First-principles data

Compound & Symmetry & Case & Theory & Remark & Result \\
\hline
CsAuSe & Cmcm & - & GW (G0W0@PBE) & - & theoretical minimum direct energy gap 3.140 eV \\
ZrPd$_2$Au & Fmmm, no. 69 & - & r²SCAN+D3(BJ) & - & atomic volume 16 Å³ per atom \\
CrCu3As2 & P-4m2 & - & HSE & - & atomic volume 15 Å³ per atom \\
Zr3In & P63/mmc & - & PET-OMAD-S (machine-learned potential) & - & compression modulus 99 GPa \\
B$_5$N$_2$P$_2$As & R3m, no. 160 & - & MACE-MPA-0 (machine-learned potential) & - & formation energy -0.1 eV atom⁻¹ \\
Sc$_2$Co$_3$Ga & R-3m, no. 166 & -0.5% [1-100] uniaxial strain & r²SCAN & - & theoretical band gap 0.0 eV \\
SO3 & P21/c & +2% biaxial strain in the (010) plane & rVV10 & - & strain-induced change in total energy 0.953 meV per atom; mean in-plane stress (negative in compression) 0.536 GPa \\
CrMn$_2$Ni & P4/mmm, no. 123 & -0.75% [100] uniaxial strain & GGA-PBEsol & doubtful & atomic volume 11 Å³ per atom \\
Mg3SiO & Pm-3m & - & vdW-DF2 & without LO-TO splitting & highest optical phonon frequency at Γ 415 cm^-1 \\
Sr2Ca3Bi2O2 & P-4m2 & - & optB86b-vdW & - & atomic volume 26 Å³ per atom \\
Sc$_2$CF$_2$ & R-3m, no. 166 & - & HSE06+D3 & without LO-TO splitting & highest optical phonon frequency at Γ 698 cm^-1 \\
YRhIn$_2$ & Cmcm, no. 63 & (100) biaxial strain, ε = -0.8% & r²SCAN & without LO-TO splitting & highest optical phonon frequency at Γ 180 cm^-1 \\